compound  symmetry  case  method  result
Hf2V2FeRuNi2  Pmm2  1 + 1 superlattice  r²SCAN  density 10.84 g/cm³; mean distance to the nearest neighbour 2.550 Å; lattice constant a 2.956 Å; lattice constant b 5.893 Å; lattice constant c 6.449 Å; mean distance from Ru to its 13 nearest neighbours 2.756 Å
Y₃PAs₂  I4/mmm  -  r²SCAN  formation energy -1.85 eV/atom